Computed values

Task: estimate the r2SCAN result for the (001) surface of Mn3Co4Ga (I4/mmm).
Answer: E_ads of CO (r2SCAN) -2.25 eV, C adsorption energy (r2SCAN) 1.00 eV and E_ads(C) − E_ads(CO) (r²SCAN) 3.24 eV

Q: What does r2SCAN give for orthorhombic Mg3NiRh2 (Cmmm) (remark: −2.46 eV and −2.58 eV on other faces)?
A: The E_ads of CO (r2SCAN) is -2.372 eV.